Simulation summary

GGA-PBEsol run on LuNi2Sn (Fm-3m), on the lattice of LiNi2Sn finished: mean distance to the nearest neighbour = 2.563 Å, mean distance from the Lu site to its 8 nearest neighbours = 2.563 Å
GGA-PBEsol run on δ-NW (P-6m2), on the lattice of WC finished: mean distance to the nearest neighbour = 2.191 Å, mean distance from the N site to its 6 nearest neighbours = 2.191 Å
GGA-PBEsol run on MgO, +1.12% shear strain between [001] and [110] finished: mean distance to the nearest neighbour = 2.108 Å, shortest distance from Mg to its first shell of neighbours = 2.108 Å, longest distance from Mg to its first shell of neighbours = 2.108 Å
GGA-PBEsol run on GaInN2 (R3m), on the lattice of InAlN2 finished: mean distance to the nearest neighbour = 1.968 Å, mean distance from the Ga site to its 4 nearest neighbours = 1.970 Å
r²SCAN run on CdK4Sb2 (R-3m), on the lattice of K4CdAs2 finished: mean distance to the nearest neighbour = 3.057 Å, mean distance from the Sb site to its first shell of neighbours = 2.595 Å
GGA-PBEsol run on Al2InP3 (I-4m2), on the lattice of InAl2As3 finished: mean distance to the nearest neighbour = 2.493 Å, mean distance from the P site to its 4 nearest neighbours = 2.519 Å
GGA-PBEsol run on YCu2In (Fm-3m), on the lattice of YAg2In finished: mean distance to the nearest neighbour = 2.978 Å, mean distance from the Cu site to its 8 nearest neighbours = 2.978 Å
GGA-PBEsol run on CY2 (R-3m), +4.5% biaxial strain in the (0001) plane, other dimensions held finished: mean distance to the nearest neighbour = 2.518 Å, shortest distance from Y to its first shell of neighbours = 2.518 Å, longest distance from Y to its first shell of neighbours = 2.518 Å
GGA-PBEsol run on CaTl3 (Pm-3m), on the lattice of LaTl3 finished: mean distance to the nearest neighbour = 3.388 Å, mean distance from the Ca site to its 12 nearest neighbours = 3.388 Å
GGA-PBEsol run on B2 AlRu, +1.5% shear strain between [110] and [001] finished: mean distance to the nearest neighbour = 2.559 Å, shortest distance from Ru to its first shell of neighbours = 2.559 Å, longest distance from Ru to its first shell of neighbours = 2.595 Å
GGA-PBEsol run on AlGaP2 (P3m1), +2% uniaxial strain along [0001], other dimensions held finished: mean distance to the nearest neighbour = 2.370 Å, shortest distance from Ga to its first shell of neighbours = 2.371 Å, longest distance from Ga to its first shell of neighbours = 2.395 Å
GGA-PBEsol run on Al2InN3 (P3m1), on the lattice of GaAl2N3 finished: mean distance to the nearest neighbour = 1.853 Å, mean distance from the In site to its 4 nearest neighbours = 2.030 Å
GGA-PBEsol run on Mo3TiN4 (Pm-3m), on the lattice of Hf3TiN4 finished: mean distance to the nearest neighbour = 2.222 Å, mean distance from the Mo site to its 6 nearest neighbours = 2.222 Å
GGA-PBEsol run on HgSeTe2Zn2 (I-4m2), on the lattice of Cd2HgSeTe2 finished: mean distance to the nearest neighbour = 2.717 Å, mean distance from the Zn site to its 4 nearest neighbours = 2.690 Å
GGA-PBEsol run on N2Sr2Zn (I4/mmm), on the lattice of Ca2ZnN2 finished: mean distance to the nearest neighbour = 2.061 Å, mean distance from the Sr site to its 5 nearest neighbours = 2.504 Å
r²SCAN run on BaGaGeH (P3m1), on the lattice of SrGaGeH (remark: doubtful) finished: mean distance to the nearest neighbour = 2.095 Å
r²SCAN run on NbPt (P6_3/mmc), on the lattice of NbCu finished: mean distance to the nearest neighbour = 2.470 Å, mean distance from the Pt site to its 8 nearest neighbours = 2.532 Å
GGA-PBEsol run on CHfTa (P3m1), on the lattice of HfMoC finished: mean distance to the nearest neighbour = 2.180 Å, mean distance from the Ta site to its 3 nearest neighbours = 2.158 Å
r²SCAN run on YC6 (Pm-3m), on the lattice of YB6 finished: mean distance to the nearest neighbour = 1.543 Å, mean distance from the C site to its 5 nearest neighbours = 1.836 Å
GGA-PBEsol run on B2 GaIr, on the lattice of IrAl finished: mean distance to the nearest neighbour = 2.588 Å, mean distance from the Ga site to its 8 nearest neighbours = 2.588 Å
GGA-PBEsol run on NbSiAs (P4/nmm), -3.6% biaxial strain in the (001) plane, other dimensions held finished: mean distance to the nearest neighbour = 2.528 Å, shortest distance from Nb to its first shell of neighbours = 2.608 Å, longest distance from Nb to its first shell of neighbours = 2.781 Å
GGA-PBEsol run on GaLi2Pt (F-43m), on the lattice of Li2PtAl finished: mean distance to the nearest neighbour = 2.595 Å, mean distance from the Ga site to its 8 nearest neighbours = 2.595 Å
r²SCAN run on BaF6Ti (R-3m), on the lattice of BaGeF6 finished: mean distance to the nearest neighbour = 1.979 Å, mean distance from the Ti site to its 6 nearest neighbours = 1.871 Å
GGA-PBEsol run on tetragonal rutile O2Sn, -2.4% biaxial strain in the (001) plane, other dimensions held finished: mean distance to the nearest neighbour = 2.018 Å, shortest distance from O to its first shell of neighbours = 2.018 Å, longest distance from O to its first shell of neighbours = 2.055 Å